Computed values

* LiSn<sub>4</sub>Se<sub>8</sub>(001) surface (space group C2/m, monoclinic): DFT-r2SCAN E<sub>surf</sub> 0.11 J/m2
* PbSnP<sub>4</sub>N<sub>8</sub>(11-1) surface (space group Cm, monoclinic): r2SCAN+rVV10 (remark: may be polar) E<sub>surf</sub> 1.64 J/m2
* Zn<sub>15</sub>Ti<sub>16</sub>OsO<sub>48</sub> (space group R3, rhombohedral): r2SCANh calculated band-gap energy 1.89 eV
* Sc8ThSi2S9 (space group C2/m): DFT-r2SCAN K<sub>0</sub> 74 GPa